When AlInAsSb [P222_1, No. 17] is calculated with DFT-LDA (remark: without LO-TO splitting), the highest optical phonon frequency at Γ is 333 cm⁻¹.
When PbSn2Ta9 [C2/m, No. 12] (-2.4% biaxial strain parallel to (100)) is calculated with PET-OMAD-S (machine-learned potential) (remark: without LO-TO splitting), the highest optical phonon frequency at Γ is 225 cm⁻¹.
When AlNaCs2F6 [Fm-3m, No. 225] is calculated with vdW-DF-cx (remark: without LO-TO splitting), the highest optical phonon frequency at Γ is 532 cm⁻¹.
We ran GGA-PBEsol on Ga2CaP2O7 [R32, No. 155] (remark: without LO-TO splitting) and found that its highest optical phonon frequency at Γ is 990 cm⁻¹.
When In2Al5As6Sb [R3m] (-2.25% biaxial strain in the (0001) plane, other dimensions held) is calculated with r2SCAN meta-GGA (remark: without LO-TO splitting), the highest optical phonon frequency at Γ is 387 cm⁻¹.
When Mg2Cd3Se5 [I-4m2] (+1% biaxial strain in the (001) plane, other dimensions held) is calculated with r2SCAN meta-GGA (remark: without LO-TO splitting), the highest optical phonon frequency at Γ is 308 cm⁻¹.
We ran GGA-PBEsol on GaY2Sc3N6 [P3m1, No. 156] (lattice fixed to that of Sc3In2GaN6) (remark: without LO-TO splitting) and found that its highest optical phonon frequency at Γ is 694 cm⁻¹.
When Au2YSi2 [I4/mmm, No. 139] (shear strain of +2.25% between the [110] and [001] directions) is calculated with GGA-PBEsol (remark: without LO-TO splitting), the highest optical phonon frequency at Γ is 489 cm⁻¹.